DFT results

cubic CoAl (Pm-3m), on the lattice of RuAl
functional: PBEsol
N(E) within ~0.2 eV of EF: 0.579 states/eV per atom
Fermi-surface average of vF: 2.701 10⁵ m/s
maximum local spin moment: 0.000 μ_B
free-carrier plasma energy averaged over all directions: 3.693 eV
(ρλ)_avg over directions: 17.82 10⁻¹⁶ Ω m²

trigonal Hf2TiCN2 (P-3m1), on the lattice of Hf2ZrCN2
functional: LDA
N(E) within ~0.2 eV of EF: 0.355 states/eV per atom

CrB-type NiB, +2% biaxial strain in the (001) plane
functional: rev-vdW-DF2
N(E) within ~0.2 eV of EF: 0.308 states/eV per atom
Fermi-surface average of vF: 4.280 10⁵ m/s
strain energy: 8.264 meV per atom
mean in-plane stress σ∥ (positive = tensile): 8.142 GPa

AuIn2 (Fm-3m)
functional: r²SCAN
N(E) within ~0.2 eV of EF: 0.333 states/eV per atom
Fermi-surface average of vF: 11.98 10⁵ m/s
free-carrier plasma energy averaged over all directions: 7.557 eV
(ρλ)_avg over directions: 11.12 10⁻¹⁶ Ω m²

tetragonal Sc2Co (I4/mcm)
functional: r²SCAN
N(E) within ~0.2 eV of EF: 1.092 states/eV per atom
free-carrier plasma energy averaged over all directions: 3.276 eV
in-plane Drude plasma frequency: 3.668 eV
ħω_p,c: 2.300 eV
(ρλ)_avg over directions: 12.91 10⁻¹⁶ Ω m²
(ρλ)_ab: 10.46 10⁻¹⁶ Ω m²

tetragonal YNiBC (P4/nmm)
functional: PBE
N(E) within ~0.2 eV of EF: 0.190 states/eV per atom

TiWAl2 (P4/mmm)
functional: r²SCAN
N(E) within ~0.2 eV of EF: 0.638 states/eV per atom
Fermi-surface average of vF: 3.436 10⁵ m/s

rock-salt ZrC (Fm-3m)
functional: LDA
N(E) within ~0.2 eV of EF: 0.150 states/eV per atom
Fermi-surface average of vF: 5.637 10⁵ m/s